Simulation summary

Crystal & Symmetry & Case & Theory & Remark & Result \\
\hline
C11b Ti$_{2}$Pd & - & arsenic atom occupying a palladium lattice site, sublattice concentration 1/9 & r2SCAN+D3(BJ)-ATM & - & N(E) within ~0.4 eV of E$_{F}$ 0.731 states/eV per atom \\
Ga$_{2}$Al$_{2}$N$_{3}$As & Cm & neutral gallium vacancy defect (site 4 of 4), 32-atom simulation cell & PBEsol & doubtful: it relaxed to a cell whose proportions differ from the given one's by over 8% & N(E) within ~0.4 eV of E$_{F}$ 0.105 states/eV per atom \\
Hf$_{2}$AgZn$_{2}$ & P4/mbm & - & r²SCAN & - & N(E) within ~0.4 eV of E$_{F}$ 0.561 states/eV per atom \\
Ca3Ni2Zn2Sb4 & P-3m1 & - & LDA & - & N(E) within ~0.4 eV of E$_{F}$ 0.553 states/eV per atom \\
WAl$_{2}$ & Fmmm & - & PBEsol & - & N(E) within ~0.4 eV of E$_{F}$ 0.810 states/eV per atom \\
MgLa2MoO6 & R-3 & Hf substituting for La, 1 in 6 & r2SCAN+rVV10 & - & N(E) within ~0.4 eV of E$_{F}$ 0.227 states/eV per atom; spin polarization near the Fermi level 99.95 %; net spin magnetic moment per cell 7 μB; maximum local spin moment 1.831 μB \\
CaCuF$_{5}$ & C2/c & oxygen atom occupying a fluorine lattice site (site 1 of 3), with 10% oxygen & PBEsol & not the ground state & N(E) within ~0.4 eV of E$_{F}$ 0.326 states/eV per atom; spin polarization near the Fermi level -40.27 %; net spin magnetic moment per cell 3.007 μB; maximum local spin moment 0.706 μB \\
NbTi$_{2}$Si$_{2}$C$_{5}$ & P3m1 & - & r²SCAN & - & N(E) within ~0.4 eV of E$_{F}$ 0.309 states/eV per atom \\
TiPd$_{2}$ & I4/mmm & - & HSE06 & - & N(E) within ~0.4 eV of E$_{F}$ 0.429 states/eV per atom \\
titanium monoaluminide & I4$_{1}$/amd & neutral aluminum vacancy defect, 36-atom simulation cell & MGGAC & - & N(E) within ~0.4 eV of E$_{F}$ 0.599 states/eV per atom \\
PdAu$_{3}$Ag$_{5}$Sn$_{3}$ & P3m1 & copper atom occupying a palladium lattice site, sublattice concentration 1/4 & PBEsol & - & N(E) within ~0.4 eV of E$_{F}$ 0.336 states/eV per atom \\
HfW$_{2}$C$_{2}$ & R$\bar{3}$m & boron atom occupying a carbon lattice site, sublattice concentration 1/14 & HSE06 & - & N(E) within ~0.4 eV of E$_{F}$ 0.345 states/eV per atom \\
CoNiZnGe & F$\bar{4}$3m & - & r2SCAN+rVV10 & - & N(E) within ~0.4 eV of E$_{F}$ 0.303 states/eV per atom; spin polarization near the Fermi level 6.94 %; maximum local spin moment 1.260 μB \\
Pt2Al3 & P-3m1 & Bi substituting for Pt, 1 in 12 & AM05 & - & N(E) within ~0.4 eV of E$_{F}$ 0.247 states/eV per atom \\
BaAg2GaSn & P4/nmm & - & HSE06 & - & N(E) within ~0.4 eV of E$_{F}$ 0.376 states/eV per atom \\
ZrMo$_{2}$VS$_{8}$ & Pmm2 & chlorine atom occupying a sulfur lattice site (next to 2 Mo and 1 V), sublattice concentration 1/16 & rVV10 & - & N(E) within ~0.4 eV of E$_{F}$ 0.482 states/eV per atom \\
CaTi$_{2}$O$_{4}$ & Cmcm & manganese atom occupying a titanium lattice site, sublattice concentration 1/12 & r²SCAN & - & N(E) within ~0.4 eV of E$_{F}$ 0.305 states/eV per atom; spin polarization near the Fermi level -19.75 %; net spin magnetic moment per cell 3.007 μB; maximum local spin moment 4.147 μB \\
Sc$_{6}$As$_{2}$Te$_{3}$Se & C2/m & - & HSEsol & - & N(E) within ~0.4 eV of E$_{F}$ 0.388 states/eV per atom \\
Sr$_{2}$Rh$_{4}$PdSb$_{3}$ & P$\bar{4}$m2 & neutral antimony vacancy defect (4-fold site), 30-atom simulation cell & optB88-vdW & - & N(E) within ~0.4 eV of E$_{F}$ 0.684 states/eV per atom \\
Sr$_{2}$LaCu$_{9}$ & C2/m & zinc atom occupying a copper lattice site (site 3 of 3), sublattice concentration 1/27 & r2SCAN+SOC & - & N(E) within ~0.4 eV of E$_{F}$ 0.495 states/eV per atom \\
Hf$_{2}$TiSi$_{2}$ & C2/m & - & M11-L & - & N(E) within ~0.4 eV of E$_{F}$ 0.593 states/eV per atom \\
Au$_{2}$Ga$_{2}$Sb & P6$_{3}$/mmc & neutral antimony antisite on the gold site, 30-atom simulation cell & HSE06 & - & N(E) within ~0.4 eV of E$_{F}$ 0.304 states/eV per atom \\
YMnNi4 & F-43m & - & optB88-vdW & - & N(E) within ~0.4 eV of E$_{F}$ 0.858 states/eV per atom; spin polarization near the Fermi level -34.09 %; maximum local spin moment 3.987 μB \\
Ru$_{3}$Co$_{2}$Rh$_{3}$ & Pmm2 & - & PBEsol & - & N(E) within ~0.4 eV of E$_{F}$ 1.277 states/eV per atom; spin polarization near the Fermi level 1.42 %; maximum local spin moment 1.233 μB; alloy formation enthalpy from the Pmm2 parent compounds Ru$_{3}$Rh$_{5}$ and Ru$_{3}$Co$_{5}$ 24.32 meV atom⁻¹ \\